Computed values

Q: What does DD-PBE0 give for LaTiTaO<sub>6</sub> (No. 163) ((0001) in-plane biaxial strain of +1%)?
A: The calculated smallest direct gap is 5.685 eV.

Task: estimate the mBJ result for K2Li2SeTe (P4mm).
Answer: hole mass (harmonic mean over directions) 1.222 m_e

Q: What does DFT (LDA) give for InAlN<sub>2</sub> (No. 156) (+1.6% [1-100] uniaxial strain)?
A: The calculated band gap is 0.91 eV.
Experimentally, Al0.5In0.5N (alloy, wurtzite, P63mc) has an optical gap of 2.56 eV (film, sputtered on sapphire, degenerate n-type 10^20-10^21 cm-3, Burstein-Moss shifted).

Q: What does DFT-PBEsol give for Al4NP2As (Pmm2) (+0.5% uniaxial strain along [001]) (remark: without LO-TO splitting)?
A: The highest zone-center phonon frequency is 515 cm-1.